DFT results

1. InAl2AsBi2 (P3m1): PBEsol E_f 0.03 eV/atom
2. PdK2Cl3Br (Amm2): PET-OMat-S (machine-learned potential) E_f -1.49 eV/atom
3. Ag2Ga2S3Te (C2): PBEsol E_f -0.43 eV/atom
4. Ga2Al3O8 (C2/m): LDA E_f -2.88 eV/atom
5. Cs2TeS2 (Cmc2_1): vdW-DF-cx E_f -0.98 eV/atom
6. AlRuMo (I4mm): r²SCAN E_f -0.41 eV/atom
7. Al3ZnZr2 (R-3m): PBEsol E_f -0.53 eV/atom
8. HfScP2 (I4_1/amd): PET-OMAD-S (machine-learned potential) E_f -1.48 eV/atom
9. As4O7 (P-1): r²SCAN+D3(BJ) E_f -1.18 eV/atom
10. Zn2Ag2MgSr (P-3m1): r²SCAN+rVV10 E_f -0.21 eV/atom
11. PtWS3Te (P3m1): SCAN (remark: doubtful: it includes the strain energy of another functional's geometry) E_f -0.34 eV/atom
12. Sr2GeSiN4 (I-4): optB88-vdW E_f -1.20 eV/atom
13. GaNi2Hf3 (P4/mmm): HSE06 E_f -0.36 eV/atom
14. PtTiNbSe6 (P3m1): HSE06+D3(BJ) E_f -0.86 eV/atom
15. Ni2Mo (P6/mmm): AM05 E_f -0.08 eV/atom
16. Al2CuMn (P4/mmm): revTPSS E_f -0.26 eV/atom
17. AgSi2P3 (Imm2): PBEsol E_f -0.13 eV/atom
18. NiPd7 (Fm-3m): HSE06 E_f -0.07 eV/atom
19. ZnV2O4 (Fd-3m): r²SCAN+rVV10 (remark: not the ground state) E_f -2.43 eV/atom
20. Zr2V3Ir (R-3m): HSE06 E_f -0.52 eV/atom
21. GaAlN2 (Pmn21): PBEsol+D3(BJ) E_f -1.13 eV/atom
22. PbSr2S3 (P-3m1): PBEsol E_f -1.65 eV/atom
23. AuBiOSe (Cmme): HSE06 E_f -0.56 eV/atom
24. ZnHg3Te4 (R3m): vdW-DF3-opt2 E_f -0.13 eV/atom